compound & space group & case & functional & remark & result \\
\hline
InGaZnO$_{4}$ & #10 & Si$_\text{Ga}$–V$_\text{O}$, with an ordered cation distribution, O site with local environment 2 Ga + 2 Zn, mean neighbour distance 1.99 Å, net spin moment 1 μB when the charge is +2 and 0 μB when it is +1, in a metastable geometry when it is +2 & r²SCAN & one charge is never the lowest (negative U); the pair isn't bound at some charges & mass-weighted displacement ΔQ between the charge states (+2/+1) 5.04 amu^½ Å; largest displacement of an atom between the charge states (+2/+1) 0.31 Å \\
the reaction Rh(acac)2* → Rh(acac)* + acac* on Al/Rh-terminated RhAl(110) & - & acac: acetylacetonate & harmonic transition-state theory on RPBE//rev-vdW-DF2 & the barrier may be far too high, as the path may not begin at the reactant's lowest pose & log10 of the forward rate constant in s⁻¹ (200 °C) 13.0; log10 of the forward rate constant in s⁻¹ (300 °C) 13.1; log10 of the forward rate constant in s⁻¹ (400 °C) 13.1; log10 of the backward rate constant in s⁻¹ (300 °C, per site at unit coverages) 6.3 \\
monoclinic HfO$_{2}$ & #14 & Ta$_\text{Hf}$, charge 0, spin 1/2, about C1 symmetry, nucleus: Ta with 7 O at 2.01 to 2.22 Å, part of the defect and with the most spin & HSE & - & net spin on the atom (in its Voronoi cell) 0.691 electrons; net s spin on the atom (in its PAW sphere) 0.080 electrons; net p spin on the atom (in its PAW sphere) 0.002 electrons; net d spin on the atom (in its PAW sphere) 0.686 electrons; net f spin on the atom (in its PAW sphere) 0.001 electrons \\
the gas-phase dissociative ionization e⁻ + SrH → Sr + H⁺ + 2 e⁻ & - & - & CCSD(T)//ωB97X-D3(BJ) & not checked against measurements & thermochemical threshold energy at 0 K 15.23 eV \\
non-crystalline Si$_{3}$N$_{4}$ with 4.3 surface NH$_{2}$ and 4.3 surface NH per square nanometer & - & RuO4 adsorbed on a full inhibitor layer of butyltrihydroxysilane (bound by Si(nBu)(OH)3 + NH2* → SiC4H11O3* + NH3; 3.4 per nm²), less one molecule per cell,, 1.16 nm² supercell & r²SCAN+rVV10 & one patch of a glass that a learned potential made; the reference layer relaxed to a lower form; the slab has a lower form & shortest distance from the molecule's O to an inhibitor's H 2.26 Å; height of the precursor's Ru above the undisturbed layer's top heavy atom -3.1 Å; net Bader charge of the adsorbed molecule -0.10 e \\
acetylacetone (enol) adsorbed on θ-TaN(0001), with a full layer of NH in the places of the next N & - & associative (non-dissociative) adsorption at 1.12 nm⁻² & rev-vdW-DF2 & not checked against measurements; an idealized termination & adsorption energy (negative if bound) -0.53 eV \\
gaseous TaCl(OEt) & - & name: chloro(ethoxo)tantalum & ωB97M-V//ωB97X-D3(BJ) & a ground state's spin is unsure; spin-contaminated & Ta 6s share of the orbital emptied by vertical ionization 58 %; Ta 5d share of the orbital emptied by vertical ionization 40 %; root-mean-square radius of the orbital emptied by vertical ionization 1.7 Å \\
pair of neutral Ca and Br atoms in vacuum & - & bromine projectile, calcium target at rest, energies in the laboratory system, classical scattering by the repulsive branch of the lowest state identified & scalar-relativistic r²SCAN & not checked against measurements & nuclear stopping cross section (at 299 eV) 563 eV Å²; nuclear stopping cross section (at 898 eV) 981 eV Å²; nuclear stopping cross section (at 2994 eV) 1580 eV Å²; nuclear stopping cross section (at 8981 eV) 2310 eV Å² \\
rhombohedral (R3m) InGaZnO$_{4}$ in which 6.25% of the Ga is replaced by Ti ([Ti] = 7.7×10²⁰ cm⁻³) & - & gallium and zinc occupying different crystal layers, neutral dopant superlattice, r2SCAN cell parameters of the undoped host, SOC excluded & TASK on r²SCAN geometries & not checked against measurements; the band is ill-defined, so it's taken as rigid; dopant states pin the Fermi level, so the carrier count is an estimate & Fermi level above the conduction band edge 0.857 eV \\
clean NiSi(010) surface (indexed in Pnma with b as the shortest axis) & - & C atom (bonded to H, 2 C and Pt) of intact adsorbed Pt(MeCp)Me3, θ = 0.89 nm⁻² & r²SCAN ΔSCF on r²SCAN+rVV10 geometries & its lab check passed, but had no case like this; the thin slab distorts; the surface is metastable, as it has a lower form; partly dissociated, with a bond stretched by over 18%; at best metastable, as a reacted form is lower & core-level C 1s binding energy (from the Fermi level, calibrated to one measured line) 284.29 eV \\
reaction HCOOH* + Cl* → HCOO* + HCl* on Rh(111) precovered with 6.0 Cl per nm² & - & surface cell area 1.01 nm² & harmonic transition-state theory on optB88-vdW//rev-vdW-DF2 & the same calculation in rev-vdW-DF2 missed its lab check on clean surfaces' barriers & log10 of the forward rate constant in s⁻¹ (200 °C, per site at unit coverages) 5.0; log10 of the forward rate constant in s⁻¹ (300 °C, per site at unit coverages) 6.3; log10 of the forward rate constant in s⁻¹ (400 °C, per site at unit coverages) 7.3; log10 of the backward rate constant in s⁻¹ (300 °C, per site at unit coverages) 9.2 \\
H/Si(100)-(2×1) with H-Si-Si-H dimers & - & etch step (*Si)2(*SiH)SiF + HF(g) + H2O(g) → (*Si)2SiF2 + *SiH2 + H2O(g) (HF breaking the Si-Si dimer bond, with H2O as the proton's relay; biaxially strained by -2%), 1.14 nm² surface cell & HSE06-D3(BJ)//r²SCAN+rVV10 & its k-points omit Γ, so the gap may be too wide & lowest unoccupied level of the slab (after the step, with any gaseous product gone, relative to vacuum) -3.44 eV \\
alpha-quartz SiO$_{2}$ & - & F$_\text{O}$–P$_\text{Si}$, charge -1, spin 1/2, about C1 symmetry, nucleus: O with 2 Si at 1.59 to 1.71 Å, 2.98 Å from the atom with the most spin & r²SCAN on HSE06 geometries & this charge is never the stable one; in a test radical the isotropic part was over 25% off the all-electron value & isotropic ¹⁷O hyperfine coupling a -58.9 MHz; axial ¹⁷O hyperfine coupling b (A∥ = a + 2b) -3.16 MHz \\
FCC Al symmetric tilt grain boundary (Σ33, rotation axis [1$\bar{1}$0], GB plane (118)) & - & - & RPBE & the same calculation in r2SCAN missed its lab check & grain boundary energy 0.470 J/m² \\
unsupported c-ZrO$_{2}$(111) film (P$\bar{4}$3m, 3 cation layers) & - & adsorbate-free, no symmetry breaking allowed & r²SCAN+rVV10 & not checked against measurements; keeps its phase only while its symmetry is held; the k-mesh can miss a band edge & electron affinity (from the bulk band edge, face with the higher vacuum level) 3.02 eV; electron affinity (from the bulk band edge, face with the lower vacuum level) 2.97 eV \\
Ge & #227 & interstitial platinum at an extrinsic stacking fault (ESF) on the (111) plane, q = 0 & r²SCAN (VASP) & - & Bader charge of Pt (on the lowest site in or beside the fault) -0.7 e; shortest Pt-Ge distance (on the lowest site in or beside the fault) 2.490 Å; Bader charge of Pt (far from the fault) -0.7 e; shortest Pt-Ge distance (far from the fault) 2.497 Å; relaxation volume (far from the fault) 17.3 Å³ \\
the gas-phase dissociation NbCl4(SMe)⁻ → NbCl4 + SMe⁻ & - & - & ωB97M-V//ωB97X-D3(BJ) & not checked against measurements & dissociation energy at 0 K 3.34 eV \\
the gas-phase dissociative electron attachment e⁻ + ZrCl2I → ZrClI + Cl⁻ & - & - & ωB97M-V//ωB97X-D3(BJ) & not checked against measurements & thermochemical threshold energy at 0 K 1.65 eV \\
*BHBr → *BH + *Br over Mo(110) & - & - & non-spin-polarized r²SCAN+rVV10//rev-vdW-DF2 in VASP & the same calculation in rev-vdW-DF2 missed its lab check; these minima needn't be the lowest & forward barrier from the local minimum just before the transition state 0.069 eV; reverse barrier from the local minimum just after the transition state 0.547 eV \\
H-free a-SiO_xC_y with 9 at.% C (cell composition Si$_{42}$C$_{10}$O$_{64}$) & - & one H2O molecule, guest at the saddle point, in the migration bottleneck of one glass model, centred 2.4 Å from the nearest atom before gas insertion, tightest contact H to O 1.98 Å & r²SCAN+rVV10 & the glass is a bond-switching model; for the intact gas, which may also react with the glass; the gas only turns or shifts at the saddle; the top is approximate, as no saddle converged & harmonic wavenumber of the guest with the glass held still (7th highest mode) 230 cm-1; harmonic wavenumber of the guest with the glass held still (8th highest mode) 100 cm-1 \\
zinc-blende SiC (3C, F-43m) containing 4.5×10²⁰ Te atoms/cm³ in place of 0.926% of the C atoms & - & neutral dopants on a regular lattice, r2SCAN cell of the dopant-free crystal, SOC off & TASK on r²SCAN geometries & not checked against measurements & calculated band gap of the undoped host 1.990 eV \\
reaction AlH$_{2}$I(a) → AlH$_{2}$(a) + I(a) on Al-terminated γ-TiAl(110) & - & - & harmonic transition-state theory on RPBE//rev-vdW-DF2 & a bond is so stretched that an adsorbate may be little more than its pieces & log10 of the forward rate constant in s⁻¹ (200 °C) 9.1; log10 of the forward rate constant in s⁻¹ (300 °C) 9.7; log10 of the forward rate constant in s⁻¹ (400 °C) 10.2 \\
aqueous [Ti(C$_{6}$H$_{4}$O$_{2}$)(OH)$_{2}$(H$_{2}$O)$_{2}$] complex & - & octahedral, singlet, ligand bound by 2 phenolic O; ligand, in any protonation state: catecholate & ωB97M-V/SMD//B3LYP-D4 with 12 explicit outer waters & - & total intrinsic atomic orbital charge on the outer waters 0.12 e \\
(CN)_Te in free-standing monolayer 2H-MoTe$_{2}$ & - & - & r²SCAN+rVV10 & not checked against measurements & formation energy when neutral (from graphite, N2 gas and solid Te) 2.33 eV \\